DFT results

Q: What does SCAN give for NaBiF4 (R-3m, no. 166)?
A: The calculated minimum direct band gap is 4.776 eV.

Q: What does MACE-MPA-0 (machine-learned potential) give for Li4In2GaBi (R-3m, no. 166)?
A: The B_0 is 28 GPa.

Q: What does PBEsol give for 2H-LiNbS2 (-2.4% uniaxial strain parallel to [11-20])?
A: The total energy per atom referenced to zero strain is 5.585 meV atom⁻¹ and the σ (uniaxial, tension positive) is -4.746 GPa.

Q: What does PET-OMat-S (machine-learned potential) give for Pb3C2Ge (Cm, no. 8)?
A: The formation energy is 1.13 eV/atom.

Q: What does LDA give for ordered TiSi0.5Ge0.5 (Pmmm, no. 47)?
A: The formation energy is -0.57 eV/atom.

Task: estimate the LAK result for InGaAsSb (Pmm2, no. 25).
Answer: average volume per atom 30.4 Å³/atom

Task: estimate the AM05 result for TaTi2C2Si (P-6m2, no. 187) (-0.8% uniaxial strain parallel to [11-20]).
Answer: density of states within about 0.4 eV of the Fermi energy 0.361 states/eV per atom

Q: What does MACE-MPA-0 (machine-learned potential) give for RuNiSi2 (P21) (+2% uniaxial strain along [010])?
A: The average volume per atom is 12.2 Å³/atom.